Computed values

Within PBEsol, Al$_{3}$Y$_{9}$S$_{2}$O in P$\bar{3}$m1, no. 164 (remark: doubtful: the cell and its end members may not have kept one structure) is found to have a ΔH$_{mix}$ relative to Y$_{3}$AlO (Pm$\bar{3}$m) and Y$_{3}$AlS (Pm$\bar{3}$m) of 6.790 meV atom⁻¹.